Simulation summary

(101) intermetallic V₅MoFe₂ surface (I4/mmm, tetragonal), outermost layer V₂MoFe, subsurface V₃Fe by r2SCAN => workfunction 4.49 eV
rhodochrosite (MnCO3) (R-3c), (10-11) surface, ending in half a plane of MnO2 over CO, from the bulk band edges by HSE06 => EA 1.32 eV
cerium aluminum iodide Ce₃Al₂I₂ (C2/m, monoclinic), (201̄) surface plane, outermost layer I, subsurface Ce by r²SCAN+rVV10 => directionally averaged tensile surface stress 0.9 N/m
(001) PtAgAsS₂ surface (Cmc2₁, orthorhombic), outermost layer As, subsurface AgPt, from the bulk band edges by r2SCAN => EA 4.75 eV
1T-HfS₂, Ta-on-Hf substitution (Ta(Hf)) by r²SCAN+rVV10 with HSE06 band edges (remark: further charges may be stable) => FWHM at 300 K of the luminescence from hole capture by a centre of charge 0 0.30 eV
monoclinic GaTe (C2/m, monoclinic), paired Ga-on-Te and Te-on-Ga antisites, charge: 0 by r²SCAN+rVV10 => formation energy of a pair of neighbouring anti-site defects 2.76 eV
rutile-type ZnF₂, F vacancy (V(F)) by r²SCAN with HSE06 band edges => FWHM at 300 K of the luminescence from hole capture by a centre of charge -1 0.80 eV
Ruddlesden-Popper SnSr₂O₄ (I4/mmm, tetragonal), Li-on-Sr substitution (Li(Sr)) by r²SCAN with HSE06 band edges => (0/−1) charge transition level above the VBM 1.17 eV, (0/−1) charge transition level below the CBM 3.34 eV
Ca2ZnSi2O7 (P-421m), (100) surface, ending in O over Ca by r2SCAN => E_surf 1.24 J m⁻²
scandium titanium nitride Sc₄TiN₅ (I4/mmm, tetragonal), (101) surface plane, outermost layer Sc, subsurface N, Sc, N, Sc, N and Sc by r2SCAN => workfunction 3.21 eV
Fe₀.₂₅La₀.₇₅Pd₃ (Pm3̄m, cubic), randomly substituted solid solution by r2SCAN => enthalpy of formation -0.62 eV/atom
zircon-type HfSiO₄, vacancy-H pair (V(O)–Hᵢ) by HSE06 (remark: some electrons of v_O(-3) may be the host's own) => pair binding energy for n-type limit, E_F = E_c (isolated defects minus complex) 0.05 eV